DFT results

Compound  Symmetry  Case  Theory  Result  experimental value
ordered Sn0.5Ge0.5Se  P3m1  V_{Se}^{0} center (site 3 of 6), 36 atoms per supercell  PBE0  computed maximum bandgap in the neighbourhood of the Fermi energy 1.035 eV; computed E_gap (HOMO-LUMO) 1.035 eV  -
RbTlS  R3m  neutral H interstitial, 36-atom cell  DD-r²SCANH  computed maximum bandgap in the neighbourhood of the Fermi energy 1.649 eV; total magnetic moment per cell 1 μ_B; largest local spin magnetic moment μ_spin 0.119 μ_B  -
BaSr2Mn2Si4O14  C2  -  DFT (PBEsol)  computed maximum bandgap in the neighbourhood of the Fermi energy 1.127 eV; computed E_gap (HOMO-LUMO) 1.127 eV  -
cadmium telluride (CdTe)  Pmmn  -  DFT-LDA  computed maximum bandgap in the neighbourhood of the Fermi energy 0.562 eV; computed E_gap (HOMO-LUMO) 0.562 eV  CdTe (zinc blende, F-43m): band gap 1.5 eV